Simulation summary

At the PBEsol on HSE06 geometries level, a pair made of Si-site Ge and Si-site C in alpha-quartz SiO$_{2}$ (charge +1, spin 1/2, about C1 symmetry, nucleus: Ge with 4 O at 1.71 to 1.82 Å, part of the defect, 4.14 Å from the atom with the most spin) shows a C$_{Q}$(⁷³Ge) of -53.2 MHz and a Voronoi atomic spin population ρ of 0.000 electrons. According to HSE06 hybrid DFT, a vacancy of O next to a vacancy of O in α-quartz GeO2 in P3121 (charge -1, spin 1/2, about C2 symmetry, nucleus: Ge with 3 O at 1.80 to 1.82 Å, 2.74 Å from the atom with the most spin, mean of 2 alike) has a C$_{Q}$(⁷³Ge) of 50.5 MHz, an EFG asymmetry (V$_{xx}$ − V$_{yy}$)/V$_{zz}$ of 0.28, a Voronoi atomic spin population ρ of 0.200 electrons, a spin-up minus spin-down s occupation in the atom's PAW sphere of 0.117 electrons, a N$_{p}$↑ − N$_{p}$↓ in the atom's PAW sphere of 0.052 electrons and a d-orbital spin population in the atom's PAW sphere of -0.001 electrons.